Calculated properties

At the GGA-PBEsol level, rock-salt HfC (Fm-3m) (remark: without LO-TO splitting) shows a highest-frequency Γ mode without LO–TO splitting of 452 cm^-1.